Calculations on an In dangling bond (backed by two P and one O) with Si in place of the In near the interface of Al2O3 on In-terminated InP(001) (0.3 Å into the InP from interface 2, the lower cation-terminated (001) face of InP against Al2O3) with HSE06 hybrid DFT (remark: one site in one model; one charge is only metastable; the defect moves or rebonds away from this site; this method missed its lab check) yield a transition level above valence band of InP (+1/-2) of 2.06 eV and a transition level above valence band of InP (-1/-2) of 1.89 eV.